First-principles data

GGA-PBEsol predicts that ZnCo2Nb (space group Fm-3m, #225) ((001) plane strained biaxially by -1.2%) has an average volume per atom of 12.4 Å3/atom.

PET-OMat-S (machine-learned potential) predicts that wurtzite InN (space group P63mc, #186) ([1-100], [0001] shear strain component = +4.5%) has an E_strain of 5.177 meV/atom and a shear stress σ_s of 2.244 GPa.

PET-OMat-S (machine-learned potential) predicts that Y2PdAuAl4 (space group Amm2) has an average volume per atom of 19.3 Å3/atom.

MACE-MPA-0 (machine-learned potential) predicts that Al3NiCoRu (space group P4mm, #99) ((110) plane strained biaxially by +2%) has a lowest zone-center optical phonon frequency (negative if imaginary) of 108.4 cm⁻¹.

r²SCAN predicts that NiAg2Sn2 (space group P-6m2) has an E_form of 0.01 eV atom⁻¹.

GGA-PBEsol predicts that Ir2CuZn (space group P4mm) (+1.5% uniaxial strain along [100]) has an average volume per atom of 13.3 Å3/atom.

PBEsol+DMFT predicts that CuO (space group P42/mmc, #131) (uniaxially strained by -2.4% along [100]) has a largest persistent d-electron local moment in the paramagnet of 0.839 μB and a largest instantaneous d-shell magnetic moment of 0.942 μB.

GGA-PBEsol predicts that Ga4AsPSb2 (space group I-4) has an average volume per atom of 24.7 Å3/atom.